| crystal | space group | case | functional | result |
|---|---|---|---|---|
| Al3Ag | #187 | - | DFT (LDA) | atomic volume 16 A^3/atom |
| PbCdSSe | #160 | -1% (10-10) biaxial strain | DFT (r2SCAN) | calculated band gap 0.8 eV |
| lead(II) selenide | - | atomically thin sheet, in-plane εxx = εyy = -1.2% | DFT-PBEsol | ionisation energy 4.3 eV |
| RhCo | P-6m2 | +3% biaxial strain in the (0001) plane, other dimensions held | DFT-PBEsol | magnetic moment per atom 1.3 μB per atom |